Within PET-MAD-S 1.6 (machine-learned potential), Al2NP [R3m, rhombohedral] (+2% strain applied along the [1-100] axis) (remark: without LO-TO splitting) is found to have a highest phonon wavenumber at q = 0 (without LO–TO splitting) of 674 cm⁻¹.

intermetallic DyFeCo4 [P-6m2, hexagonal] was studied in PET-OMat-S (machine-learned potential) (remark: without LO-TO splitting), where its highest phonon wavenumber at q = 0 (without LO–TO splitting) equals 294 cm⁻¹.